Computed values

BaAl<sub>2</sub>O(BO<sub>3</sub>)<sub>2</sub> (R32), V<sub>O</sub> defect | the study of a defect (r2SCAN, against HSE06's band edges) | oxygen vacancy formation energy (oxygen-poor limit, E<sub>F</sub> at midgap) 1.49 eV
Ba2Sr2HfZr3O12 (P21/c), O vacancy | the study of a defect (r2SCAN, against HSE06's band edges) | oxygen vacancy formation energy (oxygen-poor limit, E<sub>F</sub> at midgap) -2.03 eV
lambda-Ta2O5 (Pbam), O vacancy | the study of a defect (r2SCAN, against HSE06's band edges) | oxygen vacancy formation energy (oxygen-poor limit, E<sub>F</sub> at midgap) -1.03 eV
CaTa2O6 (Pnma), O vacancy | the study of a defect (r2SCAN, against HSE06's band edges) | oxygen vacancy formation energy (oxygen-poor limit, E<sub>F</sub> at midgap) -1.19 eV
Li17In21O40 (Cm), O vacancy | the study of a defect (r2SCAN, against HSE06's band edges) | oxygen vacancy formation energy (oxygen-poor limit, E<sub>F</sub> at midgap) -0.70 eV
magnesium hafnate (MgHfO<sub>3</sub>) (R-3), V<sub>O</sub> defect | the study of a defect (r2SCAN, against HSE06's band edges) | oxygen vacancy formation energy (oxygen-poor limit, E<sub>F</sub> at midgap) 0.31 eV
tetralithium orthosilicate (Li<sub>4</sub>SiO<sub>4</sub>) (Cmcm), V<sub>O</sub> defect | the study of a defect (r2SCAN, against HSE06's band edges) | oxygen vacancy formation energy (oxygen-poor limit, E<sub>F</sub> at midgap) 1.28 eV
LiTa<sub>5</sub>O<sub>13</sub> (Pc), V<sub>O</sub> defect | the study of a defect (r2SCAN, against HSE06's band edges) | oxygen vacancy formation energy (oxygen-poor limit, E<sub>F</sub> at midgap) -1.67 eV
lanthanum stannate (La<sub>2</sub>Sn<sub>2</sub>O<sub>7</sub>) (Fd-3m), V<sub>O</sub> defect | the study of a defect (r2SCAN, against HSE06's band edges) | oxygen vacancy formation energy (oxygen-poor limit, E<sub>F</sub> at midgap) 0.39 eV
Y<sub>2</sub>Zr<sub>4</sub>O<sub>11</sub> (Cm), V<sub>O</sub> defect | the study of a defect (r2SCAN, against HSE06's band edges) | oxygen vacancy formation energy (oxygen-poor limit, E<sub>F</sub> at midgap) -1.72 eV
dibarium titanate (Ba<sub>2</sub>TiO<sub>4</sub>) (P2<sub>1</sub>/c), V<sub>O</sub> defect | the study of a defect (r2SCAN, against HSE06's band edges) | oxygen vacancy formation energy (oxygen-poor limit, E<sub>F</sub> at midgap) -0.97 eV
pyrochlore yttrium zirconate, V<sub>O</sub> defect | the study of a defect (r2SCAN, against HSE06's band edges) | oxygen vacancy formation energy (oxygen-poor limit, E<sub>F</sub> at midgap) -2.93 eV
lanthanum aluminum oxide (LaAlO<sub>3</sub>) (Imma), V<sub>O</sub> defect | the study of a defect (r2SCAN, against HSE06's band edges) | oxygen vacancy formation energy (oxygen-poor limit, E<sub>F</sub> at midgap) -1.20 eV
scandium orthoaluminate (ScAlO<sub>3</sub>) (C2/m), V<sub>O</sub> defect | the study of a defect (r2SCAN, against HSE06's band edges) | oxygen vacancy formation energy (oxygen-poor limit, E<sub>F</sub> at midgap) 0.72 eV
CaY2O4 (Pnma), O vacancy | the study of a defect (r2SCAN, against HSE06's band edges) | oxygen vacancy formation energy (oxygen-poor limit, E<sub>F</sub> at midgap) -1.78 eV
dimagnesium titanate (Mg<sub>2</sub>TiO<sub>4</sub>) (P2/c), V<sub>O</sub> defect | the study of a defect (r2SCAN, against HSE06's band edges) | oxygen vacancy formation energy (oxygen-poor limit, E<sub>F</sub> at midgap) -0.74 eV
orthorhombic Y2TiO5 (Pnma), O vacancy | the study of a defect (r2SCAN, against HSE06's band edges) | oxygen vacancy formation energy (oxygen-poor limit, E<sub>F</sub> at midgap) -1.46 eV